1. the transition state of the gas-phase ligand exchange Cu(Me-amd) + SiH3N(CH3)2 → Cu(N(CH3)2) + SiH3N(C(CH3)(NCH3))(CH3), singlet path, step 1 of 2; Me-amd: N,N'-dimethylacetamidinate: ωB97X-D3(BJ) r(Si–N) for the bond made in the reaction 1.99 angstrom, Mayer bond index of the Si-N bond that the reaction creates 0.59
2. InGaZnO4 (amorphous, initially clean) + 12.0 H(ads) per nm², 1.16 nm² supercell: r2SCAN+rVV10 (remark: a rebuilt layer, which a real surface needn't reach; one patch of a glass that a learned potential made) initial-state mean Bader charge of the surface gallium atoms that go on to bond 1 added H 1.89 e, ⟨q_Bader⟩ after modification, surface Ga coordinated by 1 added H 1.65 e, ⟨d(Ga–O)⟩ of the intact back bonds before modification for surface Ga bonded to 1 of the added H atoms 1.881 angstrom, d_bb(Ga–O), mean over intact back bonds, after modification, surface Ga bonded to 1 added H 1.889 angstrom
3. H/Si(110) at 1 ML coverage (one H atop each surface Si), band of the bend of SiH bonded to three Si (6 modes per cell) at the reacting site before the step Si-H* + SiMe3(NMe2) → Si-SiMe3* + HNMe2, 1.3 nm² surface cell: r2SCAN+rVV10 harmonic freq. (intensity-weighted avg.) 624 1/cm, harmonic frequency ω of the deuterated analog (D for H) 466 1/cm
4. elementary step CHNC(CH3)NC* → CH3C(N)NC* + CH* on CoAl(110) with mixed Al/Co termination: RPBE//rev-vdW-DF2 (remark: not checked against measurements; the program warned about an electronic state) energy change of the surface reaction, each species adsorbed on its own -0.55 eV
5. Ru [P63/mmc], constant hydrostatic P = 4 GPa, tension ∥ [0001], other σ_ij relaxed, σ and ε referenced to the state under P alone: r2SCAN transverse strain ε_⊥ orthogonal to [2-1-10] and the load under an applied tensile strain of 1% -0.2 %, transverse strain ε_⊥ orthogonal to [2-1-10] and the load under an applied tensile strain of 2.5% -0.6 %, transverse strain ε_⊥ orthogonal to [2-1-10] and the load under an applied tensile strain of 5% -1.0 %, transverse strain ε_⊥ orthogonal to [2-1-10] and the load under an applied tensile strain of 7.5% -1.4 %
6. Si30C10O55H30 model of organosilicate glass (SiCOH) with a methyl-to-silicon ratio of 1:3, one NO molecule, at the critical doorway of a single cell, a ring made of 12 Si and 12 O, centred 1.24 Å from the nearest atom in the unperturbed glass structure, closest approach (O–H) of 2.21 Å: r2SCAN+rVV10 (remark: not checked against measurements; the glass is a bond-switching model; the search can miss sites where the gas takes an electron or reacts; the top is approximate, as no saddle converged) overall permeation barrier along the optimal minimum-energy path (MEP) through the glass, referenced to the isolated gas species 0.38 eV, diffusion energy barrier ΔE_diff (top of the easiest pathway through the glass, with the lowest-energy site as zero) 0.68 eV, zero-point energy correction to the permeation barrier 0.04 eV
7. Si-substituted wurtzite Al0.67Sc0.33N (cation-site fraction 18.8%) with compensating cation vacancies (cation-site fraction 6.25%), fully relaxed Al20Sc16Si9N48 supercell, one special quasi-random structure: r2SCAN+rVV10 mean Z*_⊥(N), perpendicular to c -2.76 e, mean Z*_∥(N), parallel to c -2.89 e
8. Te-doped InAs (F-43m, 6.6×10²⁰ cm⁻³, 3.7% of As sites substituted), periodically arranged neutral impurities, cell dimensions from r2SCAN+rVV10 for the undoped crystal, no spin-orbit interaction: r2SCAN (remark: not checked against measurements) computed E_C − E_V of the undoped host 0.128 eV